Simulation summary

[LDA] AlBNP (space group R3m), neutral P interstitial, 28-atom cell (remark: doubtful): total spin moment ms of the cell = 0.000 μB, maximum local spin moment = 0.000 μB
[PBEsol] Mg2AsBr (space group R3m), neutral Mg vacancy (3-fold site), 28-atom cell (remark: doubtful): total spin moment ms of the cell = 0.222 μB, maximum local spin moment = 0.024 μB
[SCAN] calcium strontium fluoride (CaSrF4) (space group R-3m, no. 166), neutral fluorine interstitial, 24-atom simulation cell: total spin moment ms of the cell = 1 μB, maximum local spin moment = 0.572 μB
[LDA] cadmium zinc tin oxide (CdZnSn2O6) (space group R3, no. 146), cadmium-site copper, substituted fraction x = 1/4: total spin moment ms of the cell = 1 μB, maximum local spin moment = 0.604 μB
[LDA] Ge3N4 (space group I-43d), neutral N interstitial, 28-atom cell: total spin moment ms of the cell = 1 μB, maximum local spin moment = 0.452 μB
[PBE+D3(BJ)] sodium thallium oxide (NaTlO2) (space group R-3m, no. 166), neutral sodium-site vacancy, 28-atom simulation cell: total spin moment ms of the cell = 1 μB, maximum local spin moment = 0.104 μB
[SCAN] yttrium scandium indium nitride (Y2ScInN4) (space group P4mm, no. 99), nitrogen-site carbon (next to 4 In, 1 Sc and 1 Y), substituted fraction x = 1/16 (remark: doubtful: the moment doesn't fit the electron count, so bands are partly filled on this k-mesh): total spin moment ms of the cell = 0.556 μB, maximum local spin moment = 0.152 μB
[PBEsol] rock salt cadmium sulphide, cadmium-site silver, substituted fraction x = 1/16 (remark: doubtful): total spin moment ms of the cell = 0.381 μB, maximum local spin moment = 0.049 μB
[r²SCAN] tungsten sulfoselenide (WSeS) (space group P3m1, no. 156), selenium-site bismuth (site 3 of 3), dopant: Bi, 16.7% (remark: doubtful): total spin moment ms of the cell = 0.225 μB, maximum local spin moment = 0.088 μB
[PBEsol] GeSiN2O (space group Cc, no. 9), oxygen-site fluorine, substituted fraction x = 1/6: total spin moment ms of the cell = 1 μB, maximum local spin moment = 0.217 μB
[r²SCAN] CuMnO2 (space group P-1), Ag substituting for Cu, 1 in 8: total spin moment ms of the cell = 0.000 μB, maximum local spin moment = 3.669 μB
[PBE+D3(BJ)] rutile germania, neutral germanium-site vacancy, 24-atom simulation cell (remark: doubtful: the moment doesn't fit the electron count, so bands are partly filled on this k-mesh): total spin moment ms of the cell = 3.803 μB, maximum local spin moment = 0.490 μB
[mBJ] diopside (CaMgSi2O6) (space group C2/c), Bi substituting for Mg, 1 in 4: total spin moment ms of the cell = 1 μB, maximum local spin moment = 0.407 μB
[PBEsol] barium manganate(V) (Ba3Mn2O8) (space group R-3m, no. 166), manganese-site iron, substituted fraction x = 1/4: total spin moment ms of the cell = 9.001 μB, maximum local spin moment = 2.159 μB
[PBE+D3(BJ)] indium gallium aluminum nitride (InGaAl2N4) (space group I-4, no. 82), aluminum-site zinc (site 2 of 2), substituted fraction x = 1/8 (remark: doubtful): total spin moment ms of the cell = 0.388 μB, maximum local spin moment = 0.087 μB
[PBEsol] 15R-zinc sulphide, zinc-site gallium (site 3 of 5), dopant: Ga, 5% (remark: doubtful: the moment doesn't fit the electron count, so bands are partly filled on this k-mesh): total spin moment ms of the cell = 0.703 μB, maximum local spin moment = 0.189 μB
[optB88-vdW] aluminum gallium nitride (Al5GaN6) (space group P31m, no. 157), aluminum-site zinc (site 2 of 2), dopant: Zn, 20% (remark: doubtful): total spin moment ms of the cell = 0.000 μB, maximum local spin moment = 0.000 μB
[PBE] MgSnN2 (space group P3m1), neutral Mg vacancy, under -2% of biaxial strain in the (0001) plane, 36-atom cell: total spin moment ms of the cell = 2.074 μB, maximum local spin moment = 0.378 μB
[PBE+D3(BJ)] tungsten molybdenum selenide (WMoSe4) (space group P-6m2, no. 187), neutral selenium antisite on the molybdenum site, 24-atom simulation cell (remark: doubtful: the moment doesn't fit the electron count, so bands are partly filled on this k-mesh): total spin moment ms of the cell = 0.625 μB, maximum local spin moment = 0.208 μB
[r2SCAN+rVV10] Mo2SeTe3 (space group P3m1, no. 156), neutral molybdenum-site vacancy (site 1 of 4), 36-atom simulation cell (remark: doubtful): total spin moment ms of the cell = 0.500 μB, maximum local spin moment = 0.048 μB
[PBE+D3(BJ)] sodium lithium sulfide (Na3LiS4) (space group P3m1, no. 156), sulfur-site nitrogen (site 4 of 8), dopant: N, 4.17%: total spin moment ms of the cell = 1 μB, maximum local spin moment = 0.535 μB
[LDA] Al2AsPO8 (space group I-4, no. 82), aluminum-site mercury, substituted fraction x = 1/4: total spin moment ms of the cell = 1 μB, maximum local spin moment = 0.171 μB
[PBE+D3(BJ)] indium gallium aluminum arsenide (InGa2Al2As5) (space group Cm, no. 8), neutral arsenic-site vacancy (next to 1 Ga and 3 In), 30-atom simulation cell (remark: doubtful): total spin moment ms of the cell = 0.002 μB, maximum local spin moment = 0.000 μB
[MS2] Cs6Cl5Br (space group Cmmm), neutral Cl vacancy (site 2 of 3), 24-atom cell: total spin moment ms of the cell = 1 μB, maximum local spin moment = 0.013 μB